{"compound": "decomposition step of surface-bound cyclic CCHCHCH(O)CHCH to cyclic CCCHCH(O)CHCH plus adsorbed H on Ru(10-15)", "method": "harmonic transition-state theory on RPBE//rev-vdW-DF2", "log10 of the forward rate constant in s⁻¹ at 200 °C": 5.4, "log10 of the forward rate constant in s⁻¹ at 300 °C": 6.8, "log10 of the forward rate constant in s⁻¹ at 400 °C": 7.8, "base-10 logarithm of the per-site reverse rate constant in s⁻¹ at 300 °C and unit coverages": 6.1}